Calculated properties

PET-OMat-S (machine-learned potential) gives YCrF6 (Fm-3m, No. 225) a shear modulus (Hill average) of 37.91 GPa, a Young's modulus (Hill average) of 99.06 GPa, an elastic constant C11 of 226.1 GPa, an elastic constant C12 of 15.01 GPa, an elastic constant C44 of 15.88 GPa and a Poisson's ratio (Hill average) of 0.307.